ωB97X-D3(BJ) gives gaseous Pd(CO)2⁺ (doublet, cation of: dicarbonylpalladium) a distance from central Pd to ligand C of 2.047 Å and an angle subtended at Pd by two C atoms of 180 °.